Relaxed structures from a DFT study of Ga on Si's site near the interface of Si3N4 on the polar faces of GaN

They can include metastable forms and reference structures, such as a clean host or a free molecule. Learned potentials proposed many of the starting structures, and made any amorphous part.

A periodic cell (Ga76H21N146Si49, charge +1), relaxed in HSE06:
292
Lattice="11.4786 0 0 -0.4415 11.4701 0 -0.2932 -0.2245 23.9293" pbc="T T T"
H 7.2 10.3 0.039
N 10.16 1.234 0.446
N 0.03 6.631 0.541
N 9.181 4.406 0.688
N 6.99 1.968 0.818
N 3.835 2.72 0.839
N 0.76 3.568 0.834
N 6.129 4.986 0.763
N 2.165 8.861 0.833
N 10.536 9.637 0.786
N 4.295 11.099 0.792
N 1.683 0.436 0.856
N 3.054 5.781 0.882
N 8.302 7.359 0.934
N 5.263 8.084 0.901
N 7.409 10.405 1.019
Ga 8.736 2.501 1.249
Ga 10.132 7.841 1.346
Ga 9.226 10.972 1.308
Ga 0.401 1.683 1.356
Ga 5.687 3.178 1.404
Ga 10.95 4.876 1.412
Ga 4.752 6.266 1.411
Ga 1.78 7.034 1.362
Ga 0.838 10.185 1.385
Ga 6.523 0.277 1.454
Ga 3.369 0.91 1.454
Ga 2.58 4.088 1.461
Ga 7.843 5.563 1.456
Ga 3.913 9.342 1.492
Ga 6.996 8.615 1.566
N 0.353 1.741 3.334
N 8.796 2.505 3.267
N 10.967 4.832 3.335
N 10.104 7.844 3.312
N 9.217 10.936 3.292
N 6.53 0.198 3.406
N 3.472 0.95 3.405
N 5.652 3.264 3.366
N 2.57 4.001 3.404
N 7.875 5.549 3.379
N 4.816 6.318 3.384
N 1.691 7.09 3.35
N 3.907 9.364 3.412
N 0.812 10.122 3.36
N 7.001 8.612 3.471
Ga 7.01 1.999 3.945
Ga 1.68 0.45 3.974
Ga 10.09 1.235 3.977
Ga 3.901 2.735 4.018
Ga 0.804 3.507 3.984
Ga 9.211 4.266 3.97
Ga 6.101 5.03 4.012
Ga 3.025 5.806 3.966
Ga -0.051 6.6 4.006
Ga 8.351 7.333 4.01
Ga 2.119 8.862 4.012
Ga 10.528 9.646 3.963
Ga 7.455 10.43 3.997
Ga 4.339 11.158 4.048
Ga 5.224 8.083 4.051
N 10.093 1.216 5.944
N 7.006 1.989 5.921
N 0.817 3.502 5.941
N 9.217 4.269 5.926
N 3.028 5.801 5.937
N 10.526 9.64 5.928
N 1.688 0.449 5.952
N 3.906 2.738 5.971
N 6.117 5.031 5.958
N -0.062 6.577 5.959
N 8.342 7.341 5.96
N 5.221 8.094 5.989
N 2.128 8.871 5.965
N 7.453 10.416 5.954
N 4.339 11.156 5.993
Ga 7.886 5.545 6.546
Ga 6.554 0.212 6.576
Ga 3.444 0.964 6.607
Ga 0.381 1.723 6.598
Ga 8.763 2.482 6.562
Ga 5.673 3.242 6.578
Ga 2.585 4.02 6.58
Ga 10.988 4.776 6.561
Ga 4.786 6.295 6.586
Ga 1.722 7.079 6.573
Ga 10.106 7.872 6.581
Ga 6.997 8.629 6.551
Ga 3.89 9.372 6.598
Ga 0.806 10.145 6.601
Ga 9.218 10.907 6.59
N 6.539 0.202 8.54
N 8.762 2.479 8.52
N 5.67 3.24 8.536
N 2.598 4.016 8.542
N 11.011 4.766 8.515
N 7.892 5.554 8.498
N 4.8 6.284 8.544
N 1.734 7.076 8.521
N 10.112 7.886 8.548
N 6.983 8.638 8.503
N 3.883 9.357 8.546
N 3.442 0.963 8.566
N 0.39 1.712 8.571
N 0.805 10.131 8.582
N 9.22 10.896 8.561
Ga 9.228 4.273 9.077
Ga 6.135 5.01 9.143
Ga -0.034 6.572 9.082
Ga 8.317 7.363 9.055
Ga 5.221 8.083 9.111
Ga 7.437 10.418 9.146
Ga 10.094 1.216 9.174
Ga 6.991 1.981 9.167
Ga 3.905 2.742 9.21
Ga 0.864 3.487 9.198
Ga 3.029 5.79 9.192
Ga 2.125 8.85 9.2
Ga 4.315 11.144 9.159
Ga 1.703 0.427 9.255
Ga 10.541 9.665 9.262
N 9.248 4.307 11.013
N -0.032 6.584 11.007
N 8.301 7.413 10.991
N 10.074 1.219 11.12
N 6.994 1.974 11.134
N 6.187 4.993 11.119
N 5.231 8.057 11.068
N 7.416 10.436 11.115
N 4.274 11.094 11.102
N 1.697 0.389 11.223
N 3.914 2.747 11.165
N 0.889 3.486 11.191
N 3.043 5.801 11.154
N 2.126 8.819 11.168
N 10.526 9.678 11.374
Ga 11.032 4.801 11.57
Ga 7.949 5.621 11.567
Ga 10.088 7.815 11.593
Ga 6.963 8.65 11.601
Ga 6.455 0.199 11.697
Ga 8.777 2.534 11.675
Ga 4.838 6.26 11.706
Ga 3.902 9.292 11.71
Ga 0.369 1.688 11.824
Ga 5.675 3.217 11.798
Ga 1.686 7.035 11.789
Ga 3.459 0.951 11.857
Ga 2.646 4.039 11.927
Ga 9.115 10.996 11.863
Ga 0.915 10.091 12.004
H 3.556 1.026 13.421
H 0.221 1.533 13.368
N 8.676 6.003 13.424
N 9.824 7.125 13.412
N 8.908 2.9 13.53
N 10.994 4.967 13.541
N 6.147 0.016 13.56
N 5.177 6.165 13.614
N 6.808 8.742 13.605
N 1.347 7.119 13.719
N 3.957 8.698 13.746
N 5.578 3.178 13.826
N 2.98 4.366 13.813
H 0.155 4.268 13.933
N 8.469 11.335 13.926
Si 9.339 4.47 14.015
N 1.487 9.779 13.965
H 6.55 3.358 14.097
H 4.1 9.647 14.122
Si 5.391 7.726 14.232
Si -0.156 6.571 14.283
Ga 8.266 7.692 14.278
Si 6.881 10.516 14.3
Si 4.607 4.676 14.36
Si 2.306 8.329 14.508
H 9.235 10.927 14.503
H 0.558 2.535 14.58
Si 5.767 1.28 14.705
Si 8.699 1.644 14.754
N 0.618 3.318 15.231
Si 2.224 3.912 15.29
Si 0.883 10.592 15.272
N 1.517 0.79 15.513
N 7.207 1.64 15.453
N 9.267 4.353 15.679
N 10.665 10.619 15.701
N 3.396 2.738 15.837
N 4.663 0.447 15.904
N 10.079 1.808 15.857
N 5.709 7.685 15.918
N 6.557 10.186 15.935
N -0.41 6.747 16.003
N 8.513 8.067 16.023
N 4.709 4.847 16.094
Si 10.62 3.413 16.173
N 2.797 8.037 16.172
Si -0.124 0.79 16.278
Si 3.031 1.179 16.27
H 9.159 5.169 16.263
N 1.946 5.258 16.409
Si 7.018 8.645 16.566
Si 4.369 7.937 16.92
N 1.298 10.029 16.902
Si 5.277 10.894 16.928
Si 4.549 3.34 16.986
Si 9.846 7.609 16.965
H 6.424 2.082 17.076
Si 3.447 5.398 17.216
Si 0.485 5.713 17.182
Si -0.346 10.208 17.332
N 4.241 9.582 17.528
N 11.04 4.195 17.613
Si 2.514 9.174 17.624
N 5.677 2.348 17.741
N 2.596 1.359 17.916
H 6.817 6.079 17.856
N -0.15 0.324 18.009
N 10.377 8.909 18.001
N 9.407 6.437 18.112
N 4.066 6.706 18.111
N 6.842 0.116 18.204
N 3.498 4.004 18.196
N 7.044 8.786 18.239
H 2.049 0.62 18.328
N 0.601 6.728 18.593
H 8.734 2.131 18.653
Si 7.929 6.005 18.818
Si 2.683 2.726 18.936
Si 7.357 10.378 18.942
N 9.632 2.203 19.121
Si 10.044 3.884 19.061
Si 5.892 1.284 19.167
N 8.349 4.435 19.346
N 2.095 8.848 19.348
Si 10.359 0.689 19.432
Si 10.57 6.506 19.406
N 8.983 10.669 19.52
Si 10.123 9.302 19.687
Si 4.276 6.278 19.841
Si 6.492 8.13 19.789
Si 1.603 7.26 19.944
N 4.976 -0.074 19.973
N 1.312 3.029 19.965
N 3.828 2.287 20.114
N 10.93 4.963 20.082
N 5.425 4.906 20.182
N 2.565 5.857 20.27
N 7.498 6.86 20.276
N 9.896 7.771 20.342
N 4.882 7.925 20.307
N 6.4 2.481 20.381
Si 7.108 4.046 20.447
N 6.635 9.762 20.373
N 2.139 0.321 20.502
Si 1.13 4.65 20.617
N -0.024 9.89 20.648
Si 1.719 10.066 20.601
Si 3.771 0.733 20.807
Si 4.897 3.364 20.763
Si 4.777 9.75 20.835
N 10.99 0.944 21.139
Si 1.133 1.603 21.052
H -0.376 10.711 21.154
N 0.697 7.351 21.549
Si 8.694 7.371 21.496
H 0.164 8.219 21.513
N 3.134 9.89 21.692
Si 7.26 10.096 21.961
N 8.369 0.282 22.166
N 7.361 4.307 22.181
N 0.775 4.825 22.323
N 8.2 8.739 22.349
N 4.511 3.637 22.417
N 9.547 6.021 22.37
N 5.522 10.151 22.438
H 7.565 0.836 22.481
N 4.067 0.943 22.482
Si 9.806 1.26 22.512
N 1.673 2.302 22.537
N 10.118 3.033 22.529
H 5.484 6.121 22.567
Si -0.166 6.228 22.648
Si 8.966 4.394 22.844
Si 5.782 4.724 22.942
Si 3.421 2.41 23.048
Si 0.376 3.35 23.043
Si 4.043 10.837 22.976
H 1.932 8.638 23.743
H 10.172 9.393 23.697
H 5.012 7.916 23.813
H 7.954 7.299 23.855

A periodic cell (Ga76H21N146Si49, net moment 1 μB), relaxed in HSE06:
292
Lattice="11.4786 0 0 -0.4415 11.4701 0 -0.2932 -0.2245 23.9293" pbc="T T T"
H 7.218 10.302 0.03
N 10.158 1.237 0.448
N 0.026 6.633 0.543
N 9.179 4.409 0.688
N 6.989 1.969 0.815
N 3.834 2.721 0.84
N 0.758 3.57 0.837
N 6.127 4.986 0.763
N 2.161 8.862 0.833
N 10.533 9.639 0.787
N 4.296 11.097 0.785
N 1.68 0.437 0.856
N 3.051 5.782 0.882
N 8.3 7.361 0.93
N 5.26 8.084 0.898
N 7.409 10.406 1.014
Ga 8.734 2.503 1.253
Ga 10.129 7.843 1.349
Ga 9.225 10.974 1.314
Ga 0.399 1.685 1.36
Ga 5.687 3.178 1.407
Ga 10.946 4.878 1.415
Ga 4.748 6.266 1.414
Ga 1.776 7.035 1.364
Ga 0.835 10.186 1.388
Ga 6.523 0.276 1.452
Ga 3.368 0.908 1.454
Ga 2.577 4.089 1.464
Ga 7.841 5.565 1.457
Ga 3.911 9.343 1.491
Ga 6.994 8.617 1.562
N 0.349 1.743 3.335
N 8.792 2.506 3.268
N 10.962 4.833 3.336
N 1.685 7.091 3.349
N 10.1 7.846 3.311
N 9.213 10.938 3.294
N 6.526 0.197 3.402
N 3.468 0.95 3.403
N 5.648 3.263 3.366
N 2.564 4.002 3.405
N 7.87 5.55 3.377
N 4.811 6.318 3.383
N 3.903 9.365 3.409
N 0.808 10.123 3.361
N 6.997 8.613 3.465
Ga 1.676 0.451 3.981
Ga 10.086 1.236 3.986
Ga 7.006 1.998 3.951
Ga 3.896 2.735 4.024
Ga 0.798 3.509 3.992
Ga 9.206 4.268 3.977
Ga 6.097 5.03 4.015
Ga 3.018 5.807 3.973
Ga -0.058 6.602 4.012
Ga 8.346 7.334 4.014
Ga 2.115 8.862 4.016
Ga 10.524 9.647 3.971
Ga 7.45 10.428 4.003
Ga 5.222 8.084 4.053
Ga 4.337 11.158 4.052
N 10.087 1.219 5.948
N 7.001 1.985 5.922
N 0.806 3.505 5.946
N 9.209 4.271 5.928
N 3.016 5.801 5.937
N 10.521 9.643 5.931
N 1.682 0.453 5.954
N 3.896 2.739 5.972
N 6.11 5.029 5.956
N -0.071 6.58 5.958
N 8.337 7.341 5.955
N 5.218 8.094 5.985
N 2.123 8.872 5.963
N 7.447 10.412 5.953
N 4.335 11.157 5.993
Ga 6.551 0.207 6.59
Ga 3.439 0.963 6.615
Ga 0.374 1.727 6.613
Ga 8.756 2.486 6.574
Ga 5.667 3.239 6.584
Ga 2.573 4.02 6.591
Ga 10.977 4.782 6.576
Ga 7.878 5.548 6.557
Ga 4.777 6.295 6.587
Ga 1.71 7.081 6.583
Ga 10.097 7.873 6.594
Ga 6.995 8.623 6.566
Ga 3.886 9.37 6.603
Ga 0.802 10.147 6.61
Ga 9.209 10.908 6.6
N 6.537 0.192 8.549
N 8.752 2.484 8.524
N 5.661 3.229 8.534
N 2.577 4.013 8.55
N 10.994 4.777 8.525
N 7.876 5.557 8.495
N 4.782 6.281 8.53
N 1.719 7.081 8.524
N 10.104 7.893 8.547
N 6.985 8.624 8.508
N 3.879 9.354 8.54
N 3.438 0.961 8.57
N 0.383 1.719 8.584
N 0.808 10.139 8.582
N 9.207 10.901 8.56
Ga 9.207 4.285 9.102
Ga 6.117 5.009 9.142
Ga -0.049 6.584 9.111
Ga 8.32 7.353 9.104
Ga 5.219 8.076 9.121
Ga 10.082 1.219 9.182
Ga 6.986 1.973 9.18
Ga 3.893 2.743 9.211
Ga 0.836 3.502 9.227
Ga 3.014 5.792 9.194
Ga 2.125 8.852 9.213
Ga 7.432 10.396 9.174
Ga 4.311 11.136 9.169
Ga 1.7 0.433 9.27
Ga 10.538 9.674 9.266
N 9.215 4.314 11.021
N -0.043 6.607 11.031
N 8.328 7.38 11.024
N 5.219 8.037 11.048
N 10.063 1.226 11.122
N 6.989 1.957 11.149
N 6.133 4.975 11.09
N 3.011 5.791 11.142
N 7.415 10.4 11.134
N 4.269 11.083 11.104
N 1.705 0.409 11.245
N 3.895 2.745 11.167
N 0.839 3.51 11.223
N 2.129 8.822 11.175
N 10.54 9.725 11.316
Ga 10.972 4.844 11.624
Ga 10.098 7.865 11.645
Ga 6.463 0.153 11.714
Ga 8.775 2.547 11.684
Ga 7.88 5.599 11.651
Ga 4.805 6.25 11.708
Ga 6.962 8.595 11.688
Ga 3.917 9.272 11.737
Ga 0.351 1.698 11.836
Ga 5.663 3.211 11.771
Ga 1.683 7.037 11.811
Ga 9.109 10.991 11.849
Ga 3.476 0.95 11.856
Ga 2.611 4.042 11.922
Ga 0.916 10.096 12.001
H 3.669 1.089 13.435
H 0.219 1.512 13.381
N 6.083 0.025 13.549
N 8.982 2.906 13.537
N 8.123 5.697 13.526
N 10.1 7.691 13.546
N 10.847 5.146 13.574
N 5.029 6.118 13.61
N 6.83 8.445 13.56
N 4 8.695 13.743
N 2.951 4.285 13.804
N 1.45 7.089 13.75
N 9.016 -0.036 13.936
N 5.576 3.137 13.875
H 0.023 4.459 13.981
Si 9.191 4.528 14.046
N 1.501 9.783 13.969
H 6.547 3.39 14.087
H 4.219 9.634 14.109
Ga 8.315 7.467 14.191
Si 5.45 7.662 14.191
Si -0.13 6.735 14.297
Si 4.554 4.663 14.362
H 0.479 2.622 14.498
Si 2.37 8.339 14.496
H 9.304 10.94 14.493
Si 5.628 1.346 14.603
Si 6.937 11.139 14.607
Si 8.847 1.681 14.708
N 0.568 3.381 15.177
N 7.27 1.361 15.279
Si 2.186 3.911 15.281
Si 0.886 10.594 15.272
N 1.52 0.801 15.518
N 9.224 4.331 15.719
N 10.67 10.64 15.711
N 4.661 0.48 15.914
N 10.102 1.83 15.913
N 3.37 2.745 15.853
N 5.699 7.672 15.908
N -0.383 6.779 16.029
N 8.506 7.991 15.978
N 6.57 10.197 15.958
N 4.697 4.84 16.094
Si 10.616 3.453 16.177
N 2.803 8.047 16.184
Si -0.1 0.802 16.3
Si 3.023 1.182 16.284
H 9.067 5.133 16.312
N 1.945 5.254 16.413
Si 7.036 8.623 16.484
Si 9.825 7.61 16.942
Si 4.383 7.941 16.909
N 1.3 10.04 16.909
Si 5.268 10.884 16.939
Si 4.532 3.347 16.988
H 6.417 2.06 17.083
Si 3.444 5.405 17.212
Si 0.491 5.739 17.18
Si -0.346 10.207 17.334
N 4.24 9.59 17.537
N 11.059 4.208 17.621
Si 2.515 9.17 17.615
N 5.686 2.365 17.729
H 6.826 6.073 17.848
N 2.592 1.364 17.93
N -0.136 0.326 18.025
N 10.363 8.914 17.996
N 9.42 6.438 18.115
N 4.065 6.709 18.111
N 6.843 0.137 18.201
N 3.499 4.012 18.209
N 7.044 8.791 18.193
H 2.054 0.622 18.348
N 0.613 6.735 18.607
H 8.725 2.147 18.708
Si 7.94 6.01 18.809
Si 2.68 2.734 18.943
Si 7.359 10.374 18.909
N 9.644 2.214 19.133
Si 10.055 3.895 19.061
Si 5.895 1.29 19.169
N 8.354 4.439 19.348
N 2.103 8.853 19.349
Si 10.362 0.691 19.434
Si 10.577 6.517 19.403
N 8.98 10.676 19.515
Si 6.497 8.137 19.745
Si 10.121 9.306 19.676
Si 4.278 6.286 19.834
N 4.978 -0.066 19.969
N 1.313 3.035 19.976
Si 1.61 7.267 19.951
N 3.831 2.292 20.115
N 10.934 4.974 20.089
N 5.428 4.912 20.186
N 2.572 5.864 20.285
N 7.499 6.87 20.262
N 9.902 7.778 20.345
N 4.891 7.931 20.293
N 6.638 9.765 20.348
N 6.401 2.491 20.376
Si 7.108 4.06 20.444
N 2.141 0.326 20.508
Si 1.131 4.66 20.621
N -0.022 9.895 20.639
Si 1.72 10.069 20.595
Si 3.773 0.736 20.808
Si 4.898 3.371 20.763
Si 4.783 9.748 20.821
N 10.992 0.944 21.147
Si 1.133 1.606 21.057
H -0.375 10.712 21.15
Si 8.691 7.378 21.485
H 0.162 8.224 21.517
N 0.701 7.36 21.56
N 3.139 9.894 21.685
Si 7.262 10.098 21.939
N 8.37 0.285 22.164
N 7.36 4.312 22.181
N 0.775 4.831 22.329
N 8.198 8.745 22.341
N 4.511 3.639 22.418
N 9.543 6.027 22.37
N 5.528 10.155 22.423
H 7.568 0.83 22.497
N 4.071 0.945 22.482
Si 9.807 1.263 22.512
N 1.674 2.306 22.543
N 10.118 3.037 22.531
H 5.482 6.124 22.57
Si -0.169 6.234 22.649
Si 8.966 4.399 22.843
Si 5.782 4.727 22.942
Si 3.423 2.412 23.049
Si 0.376 3.354 23.045
Si 4.049 10.837 22.967
H 1.925 8.637 23.742
H 10.167 9.396 23.697
H 5.007 7.914 23.81
H 7.955 7.298 23.851

A periodic cell (Ga76H21N146Si49, charge -1), relaxed in HSE06:
292
Lattice="11.4786 0 0 -0.4415 11.4701 0 -0.2932 -0.2245 23.9293" pbc="T T T"
H 7.21 10.309 0.031
N 10.161 1.234 0.447
N 0.032 6.629 0.539
N 9.183 4.405 0.684
N 6.992 1.968 0.817
N 3.837 2.719 0.833
N 0.763 3.568 0.83
N 6.132 4.985 0.757
N 2.164 8.861 0.832
N 10.535 9.637 0.786
N 4.299 11.095 0.784
N 1.682 0.435 0.856
N 3.055 5.781 0.881
N 8.303 7.359 0.926
N 5.263 8.083 0.896
N 7.411 10.406 1.014
Ga 8.738 2.502 1.249
Ga 10.133 7.84 1.345
Ga 9.227 10.974 1.313
Ga 3.372 0.908 1.449
Ga 0.401 1.685 1.357
Ga 5.688 3.179 1.402
Ga 10.951 4.876 1.41
Ga 4.754 6.264 1.411
Ga 1.779 7.033 1.363
Ga 0.837 10.185 1.388
Ga 6.524 0.276 1.453
Ga 2.581 4.086 1.459
Ga 7.845 5.563 1.452
Ga 3.914 9.342 1.491
Ga 6.997 8.616 1.56
N 0.35 1.745 3.332
N 8.793 2.509 3.266
N 10.963 4.835 3.331
N 1.686 7.092 3.348
N 10.101 7.847 3.307
N 9.214 10.94 3.293
N 6.527 0.199 3.403
N 3.469 0.952 3.4
N 5.648 3.266 3.363
N 2.564 4.004 3.401
N 7.871 5.552 3.373
N 4.812 6.321 3.381
N 3.904 9.366 3.409
N 0.809 10.125 3.36
N 6.998 8.614 3.462
Ga 1.676 0.454 3.981
Ga 10.086 1.24 3.986
Ga 7.007 2.001 3.951
Ga 3.895 2.738 4.023
Ga 0.798 3.512 3.993
Ga 9.207 4.271 3.978
Ga 6.099 5.033 4.018
Ga 3.019 5.808 3.974
Ga -0.058 6.603 4.014
Ga 8.347 7.336 4.015
Ga 2.116 8.863 4.018
Ga 10.524 9.647 3.972
Ga 7.45 10.43 4.005
Ga 5.224 8.087 4.056
Ga 4.336 11.161 4.053
N 10.085 1.226 5.944
N 6.999 1.991 5.919
N 0.802 3.513 5.944
N 9.207 4.278 5.927
N 3.014 5.806 5.937
N 10.519 9.645 5.928
N 1.678 0.459 5.951
N 3.893 2.745 5.969
N 6.109 5.037 5.957
N -0.074 6.584 5.957
N 8.335 7.345 5.953
N 5.219 8.1 5.988
N 2.123 8.875 5.962
N 7.445 10.416 5.954
N 4.333 11.161 5.992
Ga 6.549 0.215 6.591
Ga 3.437 0.968 6.618
Ga 0.371 1.734 6.618
Ga 8.754 2.493 6.579
Ga 5.664 3.246 6.586
Ga 2.569 4.025 6.598
Ga 10.973 4.788 6.587
Ga 7.878 5.556 6.568
Ga 4.775 6.303 6.594
Ga 1.706 7.085 6.589
Ga 10.093 7.877 6.604
Ga 6.997 8.626 6.578
Ga 3.885 9.374 6.611
Ga 0.8 10.151 6.611
Ga 9.209 10.914 6.601
N 6.533 0.204 8.544
N 8.748 2.494 8.523
N 5.654 3.24 8.529
N 10.985 4.786 8.531
N 7.873 5.569 8.503
N 4.777 6.296 8.534
N 1.71 7.087 8.526
N 10.096 7.899 8.55
N 6.987 8.63 8.521
N 3.879 9.361 8.548
N 3.434 0.967 8.566
N 0.377 1.731 8.583
N 2.569 4.021 8.551
N 0.805 10.143 8.572
N 9.207 10.912 8.55
Ga 9.2 4.293 9.124
Ga -0.06 6.594 9.135
Ga 8.324 7.357 9.14
Ga 5.219 8.086 9.135
Ga 10.076 1.227 9.193
Ga 6.981 1.988 9.186
Ga 3.887 2.75 9.22
Ga 0.827 3.514 9.245
Ga 6.111 5.019 9.151
Ga 3.006 5.8 9.201
Ga 2.117 8.858 9.22
Ga 7.434 10.414 9.168
Ga 4.309 11.147 9.176
Ga 1.691 0.437 9.269
Ga 10.534 9.681 9.278
N 9.196 4.321 11.035
N -0.056 6.618 11.043
N 10.054 1.235 11.125
N 6.977 1.978 11.142
N 6.114 4.99 11.083
N 3.007 5.805 11.141
N 8.324 7.389 11.068
N 5.23 8.06 11.075
N 7.416 10.426 11.121
N 4.273 11.099 11.109
N 1.692 0.41 11.226
N 3.884 2.749 11.163
N 0.828 3.525 11.235
N 2.127 8.828 11.176
N 10.538 9.744 11.281
Ga 6.462 0.194 11.708
Ga 8.766 2.551 11.717
Ga 10.949 4.859 11.662
Ga 7.857 5.595 11.7
Ga 4.797 6.262 11.708
Ga 10.113 7.893 11.74
Ga 6.98 8.629 11.651
Ga 3.906 9.295 11.74
Ga 0.345 1.702 11.838
Ga 5.649 3.227 11.799
Ga 1.67 7.04 11.826
Ga 3.452 0.957 11.864
Ga 2.61 4.051 11.93
Ga 9.122 10.997 11.872
Ga 0.9 10.098 12.006
H 3.572 1.016 13.424
H 0.232 1.485 13.377
N 6.188 -0.017 13.567
N 8.956 2.861 13.563
N 10.771 5.176 13.582
N 7.997 5.674 13.573
N 5.043 6.187 13.607
N 10.158 7.883 13.602
N 6.857 8.687 13.622
N 5.582 3.17 13.822
N 2.982 4.317 13.799
N 1.443 7.072 13.752
N 3.996 8.727 13.755
N 8.494 11.302 13.922
H -0.054 4.503 14.006
N 1.519 9.786 13.965
H 6.552 3.392 14.069
Si 9.101 4.516 14.056
H 4.144 9.673 14.134
Ga 8.436 7.432 14.172
Si 5.431 7.713 14.219
Si 4.6 4.673 14.346
Si -0.196 6.815 14.262
Si 6.921 10.434 14.278
H 0.477 2.636 14.46
Si 2.349 8.322 14.494
H 9.262 10.871 14.478
Si 5.812 1.253 14.701
Si 8.727 1.615 14.757
N 0.572 3.386 15.147
Si 2.196 3.912 15.261
Si 0.887 10.587 15.266
N 1.527 0.791 15.516
N 7.234 1.615 15.474
N 9.22 4.331 15.726
N 10.676 10.63 15.711
N 3.373 2.739 15.844
N 4.682 0.44 15.897
N 10.096 1.804 15.881
N 5.705 7.656 15.914
N 6.584 10.15 15.926
N -0.379 6.779 16.026
N 8.497 7.947 15.984
Si 10.605 3.434 16.139
N 4.715 4.833 16.087
N 2.81 8.04 16.181
Si -0.105 0.794 16.282
Si 3.044 1.171 16.262
H 9.092 5.139 16.316
N 1.956 5.244 16.409
Si 7.049 8.584 16.518
Si 9.838 7.597 16.935
Si 4.383 7.93 16.912
N 1.308 10.032 16.907
Si 5.305 10.869 16.901
Si 4.549 3.33 16.971
H 6.425 2.071 17.053
Si 3.455 5.386 17.202
Si 0.491 5.727 17.153
Si -0.34 10.2 17.326
N 4.261 9.577 17.533
N 11.06 4.188 17.597
Si 2.53 9.172 17.606
N 5.682 2.338 17.729
N 2.623 1.341 17.919
H 6.826 6.07 17.859
N -0.131 0.316 18.022
N 10.369 8.906 17.993
N 9.424 6.432 18.119
N 4.074 6.693 18.108
N 6.861 0.103 18.192
N 3.514 3.998 18.201
N 7.062 8.769 18.213
H 2.069 0.602 18.322
H 8.787 2.119 18.575
N 0.619 6.717 18.601
Si 7.947 6 18.81
Si 2.691 2.719 18.925
Si 7.373 10.357 18.915
Si 10.063 3.881 19.035
Si 5.917 1.271 19.142
N 9.64 2.198 19.124
N 8.36 4.427 19.341
N 2.114 8.843 19.345
Si 10.368 0.682 19.423
Si 10.584 6.502 19.395
N 8.99 10.662 19.524
Si 10.133 9.294 19.671
Si 4.284 6.27 19.825
Si 6.504 8.12 19.759
Si 1.618 7.254 19.935
N 4.991 -0.071 19.969
N 1.313 3.021 19.957
N 3.811 2.294 20.135
N 10.936 4.955 20.078
N 5.437 4.901 20.186
N 2.578 5.851 20.279
N 7.509 6.856 20.272
N 9.915 7.767 20.345
N 4.897 7.917 20.297
N 6.401 2.473 20.368
Si 7.117 4.037 20.432
N 6.645 9.752 20.355
N 2.151 0.312 20.508
Si 1.134 4.645 20.603
N -0.012 9.883 20.641
Si 1.73 10.057 20.59
Si 3.782 0.732 20.8
Si 4.903 3.359 20.754
Si 4.791 9.743 20.817
Si 1.142 1.599 21.043
N 10.998 0.94 21.141
H -0.364 10.703 21.146
Si 8.703 7.368 21.482
H 0.175 8.215 21.512
N 0.712 7.35 21.556
N 3.148 9.882 21.686
Si 7.271 10.086 21.942
N 8.378 0.274 22.166
N 7.369 4.295 22.175
N 0.781 4.82 22.318
N 8.209 8.734 22.346
N 4.524 3.63 22.415
N 9.553 6.017 22.369
N 5.536 10.145 22.427
H 7.574 0.823 22.485
N 4.077 0.936 22.48
Si 9.815 1.256 22.502
N 1.679 2.298 22.534
N 10.124 3.028 22.53
H 5.498 6.117 22.562
Si -0.159 6.225 22.639
Si 8.973 4.391 22.836
Si 5.792 4.718 22.931
Si 3.43 2.406 23.038
Si 0.383 3.346 23.036
Si 4.055 10.829 22.962
H 1.928 8.637 23.742
H 10.169 9.394 23.697
H 7.959 7.302 23.848
H 5.011 7.915 23.808
